Calculated properties

orthorhombic NaIn(SeO₃)₂ (Pnma, #62); r2SCAN shifted to the HSE06 gap; index of refraction along a at a wavelength of 589 nm: 1.79; index of refraction along b at a wavelength of 589 nm: 1.90; real part of the refractive index for E ∥ c at 589 nm: 1.85
CsBC3BrF9 (P213); r2SCAN; E_form: -1.77 eV/atom
trigonal K₃NaCr₂Br₉ (P3̄m1, #164); r2SCAN+U+rVV10; mn* parallel to the (001) plane: 0.52 m_e; effective electron mass in the c direction: 0.78 m_e
rhombohedral NaLiMn₂F₆ (R3, #146); r2SCAN+U; E above hull: 22 meV atom⁻¹; calculated density: 3.49 g cm⁻³
LaAg4Al (F-43m); r2SCAN; Al 3p orbital occupancy per atom: 2.6; VBM-referenced center of mass of the occupied Al 3p partial DOS: -1.87 eV
CsVMoF6 (Imma); r2SCAN+U; E above hull: 18 meV atom⁻¹; calculated density: 4.19 g cm⁻³
CoRh5Zn4 (P4/mmm); r2SCAN; average Bader charge of Co: 0.50 e; average Bader charge of Rh: -0.46 e; average Bader charge of Zn: 0.45 e
monoclinic K₃HgF₆ (P2₁/c, #14); r2SCAN; site-averaged Hg spin moment (incl. induced contributions): 1 Bohr magnetons
orthorhombic Ba₃Ga₃Si (Imm2, #44); r2SCAN; volume: 31.9 Å3/atom
tetragonal Sc₅Ru₄Rh (P4/mmm, #123); r2SCAN; bulk resistivity times mean free path along the axis where the product is largest: 11.0 ×10⁻¹⁶ Ω m²
Sc4Zn3Sn (R-3m); r2SCAN; bulk resistivity times mean free path along the axis where the product is largest: 32.8 ×10⁻¹⁶ Ω m²
KRuTeO6 (P312); r2SCAN; modulus of rigidity (G): 28.3 GPa; modulus of elasticity: 73.1 GPa; Poisson's ratio ν: 0.29; calculated density: 4.33 g cm⁻³; B: 42.0 GPa; universal anisotropic index: 3.1